[RPBE + dilute-defect thermodynamics] hafnium disilicide (Cmcm), vacancy on the silicon sublattice, Wyckoff 4c site of Si, shortest interatomic distance 2.39 Å (to Si) (remark: not checked against measurements): effective E_f of the defect in stoichiometric material at low T = 0.57 eV
[PBEsol + dilute-defect thermodynamics] Pd2Al3 (P-3m1), antisite aluminum on the palladium sublattice (remark: not checked against measurements): effective E_f of the defect in stoichiometric material at low T = 0.57 eV
[RPBE + dilute-defect thermodynamics] Zr3Al (Pm-3m), Al on Zr's site (remark: not checked against measurements): effective E_f of the defect in stoichiometric material at low T = 0.78 eV
[r2SCAN + dilute-defect thermodynamics] rhodium aluminide (Pm-3m), aluminum interstitial (remark: not checked against measurements; a host atom left its site as it relaxed; may not be converged with the cell's size): effective E_f of the defect in stoichiometric material at low T = 8.21 eV